First-principles data

compound & system & functional & remark & result \\
\hline
Cr3Si-type V$_{3}$Co & using the V$_{3}$Ir cell parameters & revPBE & doubtful & DOS near E$_{F}$ (about ±0.2 eV) 0.825 states/eV per atom \\
alpha-lanthanum dicarbide & (001) in-plane biaxial strain of +1.2% & r2SCAN & - & DOS near E$_{F}$ (about ±0.2 eV) 0.336 states/eV per atom; average Fermi velocity 7.376 10⁵ m/s; direction-averaged ω$_{p}$ 5.661 eV; bare in-plane plasma frequency ω$_{p}$,ab 5.107 eV; free-carrier plasma energy in the c direction 6.633 eV; orientationally averaged ρλ figure of merit 12.87 10⁻¹⁶ Ω m² \\